* SnGe7Se8 (Cm, no. 8): DFT (LDA) (remark: doubtful: it includes the strain energy of another functional's geometry) E_form -0.2 eV per atom